{"compound": "interstitial O in amorphous In-Ga-Zn oxide (In:Ga:Zn = 1:1:4)", "system": "at a site where it rests at charge 0 as a peroxide ion, with O bonded to Zn at 2.03 Å, Zn at 2.10 Å, Zn at 2.11 Å, and O bonded to Zn at 1.96 Å, In at 2.26 Å, Fermi level at the conduction band minimum, against ½O2", "method": "HISS", "remark": "a learned potential made the glass; not checked against measurements, and a related check on crystals missed; a single hole may be bound too weakly; one site in one model", "formation energy (charge -1) [eV]": -0.09}